First-principles data

r2SCAN run on O vacancy next to 2 substitutional N on 2 neighboring O sites, near the interface of amorphous HfO2 on amorphous In2O3, at a depth of 2.0 Å in amorphous HfO2 from interface 1 (remark: one site in one model; shallow levels aren't counted; a nearby site is lower; a lower state of another sort isn't counted; includes a wider rearrangement of the stack) finished: most stable defect charge state with the Fermi energy at the amorphous In2O3 valence-band edge = 4 e, q(EF = E_CBM), a-In2O3 = 2 e